Within PBEsol, Al2PAs (P3m1) is found to have a polycrystalline shear modulus in the Voigt-Reuss-Hill approximation of 40.91 GPa, a Young's modulus E in the Hill approximation of 104.7 GPa, a C11 of 139.8 GPa, a C12 of 55.54 GPa and a C13 of 40.72 GPa.

monoclinic GaAlS3 (Cc) was studied in GW (G₀W₀@PBE), where its calculated bandgap equals 3.67 eV.

rhombohedral Rh2O3 (R-3c) (+0.5% biaxial strain parallel to (10-10)) was studied in PBEsol, where its calculated minimum direct band gap equals 0.805 eV. As measured, unstrained Rh2O3 (III, Pbca) has a band gap of 1.2 eV.

Within PBE, cubic KMgF3 (Pm-3m) (at the lattice parameters of KMnF3) is found to have a bulk modulus K of 35 GPa. Measurements on unstrained KMgF3 (cubic perovskite, Pm-3m) find a bulk modulus of 75.6 GPa (298 K, adiabatic, from single-crystal elastic constants, ultrasonic pulse).